Titanium incorporated on the scandium sublattice (site 1 of 3) in Sc2S3 (scandium sesquisulfide) (R-3) (1 out of 12) was studied in SCAN, where its calculated energy gap between occupied and unoccupied states equals 0.562 eV. Cu substituting for Pd in BaPdAg2In4 (R-3m) (1 in 4) was studied in r2SCAN+rVV10, where its substitution energy equals 1.33 eV. A neutral vacancy on the cadmium sublattice (site 2 of 2) in ZnCd2Mg2Te5 (Cm) (40 atoms/cell) was studied in PBEsol, where its calculated largest energy gap near the Fermi level equals 1.085 eV and its calculated energy gap between occupied and unoccupied states equals 0.000 eV. Strontium incorporated on the magnesium sublattice in wolframite-type magnesium tungsten oxide (P2/c) (with 12.5% strontium) was studied in HSE06, where its calculated largest energy gap near the Fermi level equals 4.961 eV and its calculated energy gap between occupied and unoccupied states equals 4.961 eV. Experimentally, undoped MgWO4 (wolframite, P2/c) has a band gap of 4.06 eV (direct, optical absorption). a (10-11)-oriented Zn2MgN2 surface (P-3m1) (5.1 Å thick layer) was studied in PBEsol, where its γ_surf equals 1.06 J m⁻². The (0001) surface of NiSe (P63/m) (5.6 Å film) was studied in GAM, where its density of states within about 0.2 eV of the Fermi energy equals 1.147 states/eV per atom. Ti3Nb2C4 (C2/m) was studied in HISS, where its calculated bandgap energy equals 0.00 eV. Within r2SCAN-L, SnTa2HfSe8 (P2/m) is found to have a density of states within about 0.4 eV of the Fermi energy of 0.230 states/eV per atom. AuAg4Al (Cmmm) was studied in MS0, where its density of states within about 0.2 eV of the Fermi energy equals 0.269 states/eV per atom. Ti3ZrN4 (I4/mmm) was studied in PBEsol+DMFT, where its largest lasting magnetic moment of any d shell in the paramagnetic regime equals 0.118 μB, its largest instantaneous d-shell moment m_inst equals 1.442 μB and its quasiparticle mass enhancement equals 1.196. a (100)-oriented NiRb2Sb2 surface (Cmcm) (11.0 Å thick layer) was studied in r2SCAN, where its E_vac − EF equals 2.94 eV. Within r2SCAN+SOC, a neutral copper antisite on the phosphorus site in CuSrP (P-6m2) (24 atoms/cell) is found to have a density of states within about 0.4 eV of the Fermi energy of 0.319 states/eV per atom. a (100)-oriented Co2TmGe2 surface (I4/mmm) (3.9 Å thick layer) was studied in SOGGA, where its spin polarization near EF equals -76.62 % and its largest on-site spin moment equals 1.312 μB. The (11-20) surface of AgCrTe2 (R-3m) (3.9 Å film) was studied in r2SCAN, where its spin polarization near EF equals 100 % and its largest on-site spin moment equals 3.430 μB. Mg2Sc3MnS8 (R-3m) was studied in TM, where its density of states within about 0.4 eV of the Fermi energy equals 0.147 states/eV per atom, its spin polarization near EF equals 99.59 % and its largest on-site spin moment equals 3.780 μB. a (100)-oriented Pt8Hf surface (I4/mmm) (12.6 Å thick layer) was studied in HSE06, where its E_vac − EF equals 5.22 eV. Pb2Th2IBr11 (P1) was studied in r2SCAN, where its highest phonon frequency at q = 0 for the cell used in the calculation equals 204.0 1/cm and its excess enthalpy over a mechanical mixture of P-31c ThPbI6 and P-31c ThPbBr6 equals 1.686 meV atom⁻¹. A sheet of LuInI6 (C2) (2 layers) was studied in rev-vdW-DF2, where its calculated Eg (direct) equals 1.586 eV. Gold incorporated on the platinum sublattice in L12-ordered PtFe3 (1 out of 8) was studied in PBEsol, where its substitution energy equals 0.73 eV. Within PBEsol, the (11-20) surface of BaZn2Sb2 (P-3m1) (4.5 Å film) is found to have a CBM depth below vacuum of 2.87 eV. A sheet of Zr4S5SeTe2 (Pm) (2 layers) was studied in r2SCAN+SOC (remark: doubtful), where its ionization potential equals 5.29 eV. Ir2Nb3Ti3 (Pmm2) was studied in PBEsol, where its density of states within about 0.4 eV of the Fermi energy equals 0.874 states/eV per atom. Within AK13, Re substituting for Mg in akimotoite (MgSiO3) (R-3) (1 in 14) (remark: doubtful: differences from other cells or methods may come from unequal k-meshes, smearings or other settings) is found to have a largest on-site spin moment of 0.911 μB. Within HSE03, CrGeO4 (I4_1md) (remark: doubtful) is found to have a calculated bandgap energy of 0.87 eV. Ta2PdAl3 (P63/mmc) was studied in HSE06, where its density of states within about 0.4 eV of the Fermi energy equals 0.290 states/eV per atom. AlCr2V3 (P4/mmm) was studied in PBEsol, where its density of states within about 0.4 eV of the Fermi energy equals 0.883 states/eV per atom. K2SnSeTe (P21/m) was studied in r2SCAN, where its harmonic mean of the directional hole effective masses equals 0.444 m_e. Within HSE06, Au3Pt2Cr3 (Cmmm) (remark: not the ground state) is found to have a formation energy per atom of -0.17 eV atom⁻¹. The (100) surface of Nb8V2Mo (C2/m) (7.5 Å film) was studied in r2SCAN+SOC (remark: doubtful: it includes the strain energy of another functional's geometry), where its γ_surf equals 2.66 J m⁻². A neutral sulfur antisite on the tungsten site (6-fold site) in a sheet of WSTe (36-atom host supercell, chemical potentials taken from the elemental phases) was studied in r2SCAN, where its formation enthalpy equals 4.66 eV. Indium incorporated on the nickel sublattice in O1-nickel(IV) oxide (1 out of 9) was studied in r2SCAN+rVV10, where its cell spin magnetic moment equals 1 μB and its largest on-site spin moment equals 0.163 μB. Within SevenNet-l3i5 (machine-learned potential), K substituting for Ce in CeMnNi4 (F-43m) (1 in 4) is found to have a substitution energy of 4.34 eV.